Within RPBE//rev-vdW-DF2, the surface reaction CH₂C(CH₂)CO_ads → CH₂CCH₂_ads + CO_ads over Ru(101̄1) (remark: not checked against measurements) is found to have an energy of reaction with all species adsorbed separately of -0.79 eV.
the reaction BBr* → B* + Br* on Mo(110) was studied in rev-vdW-DF2 (remark: not checked against measurements), where its energy of reaction with all species adsorbed separately equals -0.89 eV.
The reaction O-H* + SiMe3(NMe2) → O-SiMe3* + HNMe2 (SiMe3(NMe2) = (dimethylamino)trimethylsilane) on hydroxylated hexagonal La₂O₃(0001) slab with a surface OH concentration of 10.0 nm⁻² (A = 1.20 nm² per cell) was studied in r²SCAN+rVV10 (remark: not checked against measurements; the slab has a lower form; the surface has many forms, and lower ones may exist), where its energy of the adsorbed products relative to the separated reactants equals -1.79 eV, its reaction energy from the separated reactants to the separated products equals -1.12 eV and its energy cost of desorbing the volatile by-product equals 0.67 eV.
Within r²SCAN+rVV10, the reaction O-Zr(C5H5)(NMe2)2* + H → O-Zr(C5H5)(NMe2)* + HNMe2 (ligand's removal by a hydrogen atom; following O-H* + ZrCp(NMe2)3 → O-Zr(C5H5)(NMe2)2* + HNMe2; the grafted Zr is bonded to one O of the surface) on α-cristobalite SiO₂(101) terminated by 4.9 non-geminal single silanol groups per nm² (A = 1.63 nm² per surface cell) (remark: not checked against measurements) is found to have an energy of the separated products relative to the separated reactants, at the best site found of -0.61 eV.
The reaction NH2* + CF3C2H4SH → C3H4F3S* + NH3 on non-crystalline Si₃N₄ with 4.3 surface NH₂ and 4.3 surface NH per square nanometer (A = 1.16 nm² per cell) was studied in optB88-vdW//r²SCAN+rVV10 (remark: not checked against measurements; its edge-sharing tetrahedra may be unusually reactive; one patch of a glass that a learned potential made; the slab has a lower form), where its energy of the adsorbed products relative to the separated reactants equals -1.01 eV, its reaction energy from the separated reactants to the separated products equals -0.44 eV and its energy cost of desorbing the volatile by-product equals 0.57 eV.
Within RPBE//rev-vdW-DF2, the surface reaction CCHCH(C)O_ads → CCHCHC_ads + O_ads on single-crystal Ir(211) (remark: not checked against measurements) is found to have an energy of reaction with all species adsorbed separately of -1.36 eV.
Within rev-vdW-DF2//r²SCAN+rVV10, the reaction HfCpCl3 → Hf(C5H5)Cl2* + Cl* (HfCpCl3 = trichloro(cyclopentadienyl)hafnium) on bare W(110) (1.13 nm² cell) (remark: not checked against measurements) is found to have an energy of the adsorbed products relative to the separated reactants of -2.95 eV.
Within rev-vdW-DF2//r²SCAN+rVV10, the etch step *Co + *I → CoI(g) (the Co is an adatom, and takes I from the terrace) on Co(0001) at a terrace loading of 1.2 I/nm² (surface area of 0.84 nm² per cell) (remark: not checked against measurements) is found to have a reaction energy with the products still adsorbed of 0.16 eV.
Within RPBE//rev-vdW-DF2, the surface reaction Al(CH₃)F₂_ads → AlF₂_ads + CH₃_ads over Rh(211) (remark: this method puts whole depositions too far uphill) is found to have an energy of reaction with all species adsorbed separately of -0.39 eV.